[LDA (CP2K, on a learned potential's structure)] (10-15) ruthenium grain boundary in its second structural form: area-specific resistance (ASR) = 0.6421 fΩ m²
[LDA (SIESTA, unrelaxed, basis: double-ζ polarised)] S-substituted (10-12) grain boundary of Ru (small-volume site): area-specific resistance (ASR) = 0.6704 fΩ m²
[r²SCAN (our DFT code, on a learned potential's structure)] S-doped Mo Σ27(552) grain boundary (open and compact substitutional sites both occupied): area-specific resistance (ASR) = 1.206 fΩ m²
[LDA (SIESTA, unrelaxed, minimal basis)] copper sigma-11 (113) grain boundary: area-specific resistance (ASR) = 0.04782 fΩ m²